* KC$_{2}$O$_{2}$N$_{5}$ in P2$_{1}$/c, no. 14: r2SCAN meta-GGA net spin moment 0.00 μB per atom
* BeZnSi$_{2}$As$_{4}$ in I$\bar{4}$, no. 82: HSE06 hybrid DFT volume per atom 20.2 Å3/atom
* Hf$_{3}$BN$_{2}$ in Cmcm, no. 63: r2SCAN meta-GGA ρ(300 K) for 8 nm × 8 nm wire from r2SCAN 28.3 μΩ cm
* La$_{6}$Mg$_{23}$P in Fm$\bar{3}$m, no. 225: r2SCAN meta-GGA formation energy -0.25 eV/atom
* pyrite-type nickel diarsenide in Pa$\bar{3}$, no. 205, (210) face, non-spin-polarized: r2SCAN meta-GGA workfunction 4.96 eV
* Ge$_{2}$SiAs$_{3}$ in C2/m, no. 12: r²SCAN+D4 highest directional κ$_{L}$ at 300 K (r2SCAN+vdW) 37.6 W/(m K)
* Y$_{2}$In in P6$_{3}$/mmc, no. 194: r²SCAN+rVV10 width of the spectral range with hyperbolic behavior 0.00 eV, C* (CIE L*C*h) 4, lightness in CIE L*a*b* colour space 74, red–green coordinate a* 2, CIE b* 3, minimum plasma frequency over polarization directions 0.83 eV
* HfSnS3 in Pnma: G0W0 with spin-orbit coupling theoretical bandgap 1.68 eV
* Nb6RhPd in Pm-3, (210) surface: r2SCAN meta-GGA workfunction 4.07 eV
* kotulskite (PdTe) in P63/mmc: the bands' velocities (r²SCAN, with PBEsol's spin-orbit correction) ħω_p (r2SCAN, incl. any SOC correction) 5.32 eV
* monoclinic lanthanum orthoborate: HSE06 hybrid DFT theoretical bandgap 6.26 eV
* HfZn$_{2}$Ga in P4/mmm, no. 123, (221) face: r²SCAN+rVV10 workfunction 4.23 eV